When GeSiAs₂O (space group Cc, #9) is calculated with AM05 (remark: doubtful: it includes the strain energy of another functional's geometry), the formation energy per atom is -0.50 eV per atom. We ran PBEsol on spinel cadmium indate and found that its CBM effective mass is 0.14 m0. We ran PBE+rVV10L on a nanosheet of Sn₃SSe₅ (space group R3, #146) (layer number N = 1) (remark: doubtful) and found that its electron affinity (EA) is 5.26 eV. When nickel metaphosphate (11-20) (space group P-31m, #162) (9.0 Å slab) is calculated with r2SCAN (remark: not the ground state), the ionization potential is 7.79 eV. When Hg₂MgZn₃Se₆ (space group P1, #1) is calculated with PBEsol, the formation energy per atom is -0.59 eV per atom. We ran PET-OMat-S (machine-learned potential) on Ga₄Al₃BN₄As₄ (space group P3m1, #156) and found that its G_Hill is 52.02 GPa, its Hill-averaged Young's modulus is 131.9 GPa, its stiffness matrix element C11 is 154.2 GPa, its stiffness matrix element C12 is 61.23 GPa, its stiffness matrix element C13 is 52.77 GPa and its stiffness matrix element C33 is 217.6 GPa. When the (10-10) surface of AuCu3Sn4 (space group P-3m1) (3.7 Å film) is calculated with PBE, the work function φ is 4.32 eV. We ran PBEsol on a zirconium-for-titanium substitution (next to 6 Si, 2 Ti and 4 W) in Ti₂WMoSi₄ (space group Pmm2, #25) (substitution level 1/8) and found that its DOS within ~0.4 eV of E_F is 0.458 states/eV per atom.